Calculations on lithium cadmium oxide (Li5Cd2O4) (space group P2/c) with a calculation of effective masses (r2SCAN on HSE06's structure, without spin-orbit coupling) yield a larger of mean me* and mean mh* at the r²SCAN level of 1.26 m_0.